| Compound | Symmetry | Case | Theory | Remark | Result | lab value |
|---|---|---|---|---|---|---|
| UCuO4 | #14 | - | DFT-r2SCAN | - | lattice constant a 5.440 Å; lattice constant b 4.982 Å; lattice constant c 6.228 Å; density 7.767 g/cm³; mean distance to the nearest neighbour 1.921 Å; β of the conventional cell 112.2 ° | - |
| Rb2TiF5 (010) | #71 | 6.3 Å film | r²SCAN+D3(BJ)-ATM | - | surface energy 0.5 J/m2 | - |
| Zn2SiO4 | #148 | - | DFT-HSE06 | - | hole mass (harmonic mean over directions) 2.934 m_e | - |
| CsBF4 | #62 | Ra_Cs, 1 in 4 | B3PW91 | doubtful | net spin moment of the cell 0.000 μB; largest spin moment on one atom 0.000 μB | - |
| CuNb2Se6 | - | nanosheet | DFT-r2SCAN | - | density of states within about 0.4 eV of the Fermi level 0.347 states/eV per atom | - |
| CoAl (11-20) | #156 | 6.7 Å film | DFT-HSE06 | doubtful: it includes the strain energy of another functional's geometry | surface energy 1.6 J/m2 | - |
| Cd4Hg2S5Te | #21 | Te_S^0 (site 1 of 3), 24-atom cell | DD-r²SCANH | - | calculated widest gap near the Fermi level 1.353 eV; calculated gap between filled and empty levels 1.353 eV | - |
| UCo3 | #166 | Nb_U (20-fold site), 11.1% Nb | r²SCAN+SOC | - | density of states within about 0.4 eV of the Fermi level 1.474 states/eV per atom | - |
| Mg2ZnO3 (010) | #40 | 4.0 Å film | MS1 | - | electron affinity 3.1 eV | - |
| PbSnS2 | Pmmn | - | DFT-PBEsol | - | lattice constant a 4.103 Å; lattice constant b 5.834 Å; lattice constant c 8.222 Å; density 6.582 g/cm³; mean distance to the nearest neighbour 2.874 Å; shortest distance between two atoms 2.854 Å | PbSnS2 (teallite, Pnma): density = 6.501 g/cm³ |
| Ge5Si9C2 | Cm | - | B3LYP | doubtful | calculated widest gap near the Fermi level 0.340 eV; calculated gap between filled and empty levels 0.340 eV | - |
| TaVO5 | #85 | - | DFT-HSE06 | - | onset of strong absorption (10 per μm) 4.615 eV; reflectance at 589 nm 13.84 %; refractive index at 589 nm 2.185; extinction coefficient at 589 nm 0.000; refractive index at 193 nm 2.480; extinction coefficient at 193 nm 1.397 | - |
| CdCo2F6 (10-10) | #162 | 9.0 Å film | DFT-PBEsol | - | magnetic moment 0.7 μB/atom | - |
| Y2BiTe | #166 | - | DFT-r2SCAN | - | density of states within about 0.2 eV of the Fermi level 0.414 states/eV per atom; mean Fermi velocity 6.528 10⁵ m/s | - |
| Mn6BSi2 | #189 | - | DFT (LDA) | - | density of states within about 0.4 eV of the Fermi level 1.035 states/eV per atom; spin polarisation near the Fermi level 40.75 %; largest spin moment on one atom 2.425 μB | - |
| rock-salt ScN | Fm-3m | - | DFT-r2SCAN | - | lattice constant a 4.498 Å | a = 4.51 Å (rock-salt) |